DFT results

## Cd2HgSeTe2 (Cm)
MN15-L results
computed smallest direct gap: 0.445 eV

## CdGeLi2Se2Te2 (Fmm2)
PBEsol+D3 results
lowest optical phonon at the zone centre (negative if imaginary): 25.03 cm⁻¹

## CoNiGe2Si2 (R-3m)
LDA results
density of states within about 0.2 eV of the Fermi level: 0.216 states/eV per atom

## Ca2NaO5Ta (Immm)
CAM-B3LYP results
volume: 14.1 Å³/atom